Formula & Symmetry & Case & Theory & Remark & Result \\
\hline
orthorhombic Ag2 Ra1 Se4 Sn1(001) & I222, #23 & 8.5 Å thick layer & BEEF-vdW & doubtful: it includes the strain energy of another functional's geometry & surface energy 0.3 J/m2 \\
orthorhombic Bi8 Hf1 In7 & Imm2, #44 & middle dopant–dopant configuration & DFT-r2SCAN & doubtful: it includes the strain energy of another functional's geometry & interaction energy of the pair (negative for attraction) -0.234 eV \\
Li2CuO2 & C2/m & S substituting for O, 1 in 12 & DFT-r2SCAN & - & lattice constant a 6.449 Å; lattice constant b 2.881 Å; lattice constant c 5.350 Å; mean distance from the doped site to its 6 nearest neighbours 2.220 Å; change in volume per atom 6.099 % \\
monoclinic Nb16 V1 Zr1 & C2/m, #12 & - & SevenNet-l3i5 (machine-learned potential) & - & highest zone-centre vibration of the computed cell 215.4 cm⁻¹; energy of mixing from Nb8V and Nb8Zr in the I4/mmm structure 10.35 meV/atom \\